crystal; space group; case; functional; remark; binding energy of interstitial hydrogen to the vacancy excluding ZPE (positive for attraction) [eV]; E_bind(H_i–vacancy) incl. ZPE (attraction positive) [eV]
molybdenum silicide (MoSi2); I4/mmm; V_Mo–H complex, H coordinated by 1 Si; r²SCAN; not checked against measurements; 0.67; 0.71